{"formula": "oxygen vacancy in amorphous InGaZnO4 (cooling rate 270 K/ps)", "case": "structure 1, 168 atoms per cell, E_F = E_C, μ = ½E(O2)", "xc": "r²SCAN", "remark": "a learned potential made the glass; not checked against measurements; corrected for the glass's own relaxation", "combined formation (lowest) and long-range migration energy, E_f + E_b, in the +2 charge state [eV]": 3.57}
{"formula": "O-vacancy defect in a-In-Ga-Zn-O of metal composition In:Ga:Zn = 1:2:1 (atomic)", "case": "structure 2, 171 atoms per cell, E_F = E_C, μ = ½E(O2)", "xc": "HSE06 (relaxed in HSE06)", "remark": "a learned potential made the glass; not checked against measurements; corrected for the glass's own relaxation", "combined formation (lowest) and long-range migration energy, E_f + E_b, in the +2 charge state [eV]": 3.43}